1. interstitial H near the interface of orthorhombic Hf0.5Zr0.5O2(100) on amorphous SiO2, 6.2 Å into the orthorhombic Hf0.5Zr0.5O2 from interface 2, bonded to 1 O at charge +1, bonded to 1 Hf + 1 Zr at charge -1: HSE (remark: one site in one model; a metastable level; the H stays a proton, with its electrons on the stack's own atoms; its depth differs with its charge; this method missed its lab check; includes rebonding) ε_vert(0 → +1) − E_VBM(orthorhombic Hf0.5Zr0.5O2) 3.95 eV, Franck-Condon relaxation energy in charge state +1 after the vertical transition from 0 1.35 eV, ΔQ (+1/0) 6.3 amu^½ Å